Simulation summary

Within PBE, ordered Ta₀.₅Nb₀.₅P (space group Imm2, No. 44) (+1% uniaxial deformation along [100]) is found to have a maximum distance from Nb to its first-shell neighbors of 2.549 Å and an avg. transverse strain εT of -0.330 %.